Q: What does r²SCAN give for a neutral Ca monovacancy (VCa) in rhombohedral Rh3Ca2As in R-3m, #166 (supercell of 24 atoms)?
A: The mean outward relaxation of the nearest neighbours around the defect is -0.038 Å and the maximum host-atom displacement is 0.498 Å.

Q: What does r²SCAN give for a neutral Au monovacancy (VAu) in hexagonal In3AuPd5 in P6_3/mcm, #193 (supercell of 36 atoms)?
A: The mean outward relaxation of the nearest neighbours around the defect is -0.068 Å and the maximum host-atom displacement is 0.315 Å.